compound  space group  case  method  remark  workfunction [eV]
(0001)-oriented Pd2ScMg2 surface  P-3m1  film 11.0 angstroms in thickness  PBEsol  doubtful  3.44
EuIrSn2  Cmcm  (001) surface, 7.5 Å film  r2SCAN  -  3.98
(001)-oriented LaCaSi2 surface  Cmcm  film 16.4 angstroms in thickness  BLYP  -  3.03
Ru5Rh  R32  (10-10) surface, 6.7 Å film  PBEsol  -  4.58
CuTi6Te2  -  (10-10)-oriented slab, thickness t ≈ 12 Å (ordered-cell indices), Zr substitution at the outermost Ti sites  r2SCAN  doubtful  3.43
BaNiSi  -  (001) film, about 8 Å thick (on the ordered crystal's own axes), with Pb for the outermost Si  BEEF-vdW  -  4.28
(110)-oriented Zr2HfCN2 surface  I4/mmm  film 4.6 angstroms in thickness  PBEsol  -  2.57
(001)-oriented Ti2Zr2N3 surface  C2/m  film 15.3 angstroms in thickness  r²SCAN+SOC  -  3.53
YBa2S3  -  (010)-oriented slab, ≈13-Å-thick layer, indices in the ordered crystal's lattice basis  SOGGA  -  2.52
(010)-oriented MoNb11 surface  Cmmm  film 6.9 angstroms in thickness  HSE03  -  4.69
(11-20)-oriented AuPd2V surface  R3m  film 5.5 angstroms in thickness  PBEsol  -  4.69
ZrNi2Al5  I4/mmm  (100) surface, 4.0 Å film  r²SCAN+SOC  -  4.33
tungsten diboride (WB2)  R-3m  (10-11) surface plane, film 12.3 angstroms in thickness  r2SCAN  -  4.56
Mg3YSc3  P63/m  (0001) surface, 13.1 Å film  PBEsol  -  3.72
PdGeSe4  -  neutral Pd vacancy in a sheet, 36-atom cell  r²SCAN+rVV10  -  5.97
Nb2HfSe6  -  point defect Sb_Nb in a sheet, substituted fraction x = 1/6  optB88-vdW  -  5.40
Y3RhPd2InSn2  Amm2  (110) surface, 7.1 Å film  vdW-DF3-opt2  -  3.71
InZrSc  -  (100)-oriented slab, approximately 8 Å thick, with Tl on the outermost In sites  HISS+SOC  -  3.10
(11-20)-oriented RuNbZrC surface  P-6m2  film 7.8 angstroms in thickness  HSE06  -  3.51
(10-11)-oriented Ga2Fe3 surface  R-3m  film 4.2 angstroms in thickness  PBEsol  -  4.52
(010)-oriented Cu3AsSe4 surface  Pmn21  film 13.4 angstroms in thickness  PBEsol  -  5.31
Y3MgN  -  (10-10)-oriented slab, thickness ≈ 8 Å, indexed as {211} in the underlying cubic cell, La substituted for the outermost Y  SOGGA  -  2.59
Ta4Rh5In  P4/mmm  (110) surface, 8.1 Å film  HSE06  -  4.48
(010)-oriented Sc3As2S surface  Immm  film 5.3 angstroms in thickness  HSE03  doubtful  3.39
(001)-oriented VHf2C3 surface  I4/mmm  film 13.3 angstroms in thickness  HSE06  -  3.44
RuTaZr  -  (110)-oriented slab, approximately 11 Å thick, with Co on the outermost Ru sites  r2SCAN  -  3.91
(100)-oriented CuHfSi2 surface  P4/nmm  film 7.3 angstroms in thickness  LDA  -  4.64
(110)-oriented AlCuPtMn surface  F-43m  film 6.4 angstroms in thickness  PBEsol  -  4.68
(100)-oriented CuAg4 surface  P4/nmm  film 11.4 angstroms in thickness  PBEsol  -  4.37
Mo2Ru3Ni  P-6m2  (11-20) surface, 6.8 Å film  LDA  doubtful  4.12
Pt4CuGa  C2/m  (100) surface, 22.0 Å film  optPBE-vdW  -  5.75
(100)-oriented Zn8Hf surface  I4/mmm  film 8.3 angstroms in thickness  SCAN+rVV10  -  4.49